DFT results

Calculations on ReWCr10 (P-1, No. 2) ((001) in-plane biaxial strain of +1%) with PET-OMat-S (machine-learned potential) yield a strain energy of 3.343 meV atom⁻¹ and a ⟨σ∥⟩ (tension positive) of 4.280 GPa.
With PBEsol, we obtain for Mn4Co2GaSi (P-4m2, No. 115) ((001) in-plane biaxial strain of +1.2%) (remark: doubtful) a DOS within ~0.2 eV of EF of 0.558 states/eV per atom, a spin polarization near the Fermi level of 91.73 %, a largest atomic spin magnetic moment of 2.630 μB, a strain energy of 2.720 meV atom⁻¹ and a ⟨σ∥⟩ (tension positive) of 3.291 GPa.
Calculations on Cu2Pb3Se3Te2 (R-3m, No. 166) with r2SCAN yield a DOS within ~0.2 eV of EF of 0.694 states/eV per atom.
Calculations on C9H6FNO3Se (P-1, No. 2) with HSE06+D3 yield a conduction-band effective mass of 3.17 mₑ.
Calculations on La4ZnAg2Ga (R-3m) (R-3m order with 50% unlike pairs) with BEEF-vdW (remark: doubtful: it includes the strain energy of another functional's geometry) yield an enthalpy of formation of -0.37 eV per atom.
Calculations on NaPbMnH6 (F-43m) with BEEF-vdW (remark: without LO-TO splitting) yield a maximum zone-center phonon frequency (no LO-TO splitting) of 1650 1/cm.
Calculations on AlSiSbN4 (R3, No. 146) with MS2 yield a calculated band gap of 1.98 eV.
Calculations on MnZn4Sn (R3m, No. 160) (using the MnCu4Sn cell parameters) with BEEF-vdW yield a DOS within ~0.4 eV of EF of 0.607 states/eV per atom and a largest atomic spin magnetic moment of 2.887 μB.